DFT results

We ran r2SCAN with HSE06 band edges + a hydrogenic model with r2SCAN's band mass on the point defect La(Zn) in wurtzite OZn (No. 186) (remark: less sure for a partly filled d or f shell; the host's gap may be too narrow; this method missed its lab check) and found that its (+/0) donor level above the valence band is 2.51 eV and its (+/0) donor level below the conduction band is 0.03 eV.
We ran DD-RSH-CAM on the point defect Cr(Nb) in ferroelectric LiNbO₃ (remark: less sure for a partly filled d or f shell; a charge may not be stable; this method missed its lab check) and found that its (2-/3-) triple acceptor level above the valence band is 5.71 eV and its (2-/3-) triple acceptor level below the conduction band is 0.58 eV.
We ran rev-vdW-DF2 on Zn_Mo defect in a free-standing 2H-MoS₂ monolayer (remark: such values missed their lab check) and found that its (+/0) donor level above the valence band is 0.10 eV, its (+/0) donor level below the conduction band is 1.63 eV, its ε(+1/0) vs. vacuum is -6.06 eV, its (0/-) acceptor level above the valence band is 1.01 eV, its (0/-) acceptor level below the conduction band is 0.71 eV and its ε(0/-1) vs. vacuum is -5.15 eV.
When the point defect Ag(Si) in α-quartz O₂Si (No. 154) is calculated with G0W0@r2SCAN + r2SCAN relaxation energies (remark: less sure for a partly filled d or f shell; an unsure finite-size correction; the host's gap may be too narrow; not converged with the cell's size; not checked against measurements), the (-/2-) double acceptor level above the valence band is 5.43 eV and the (2-/3-) triple acceptor level above the valence band is 7.64 eV.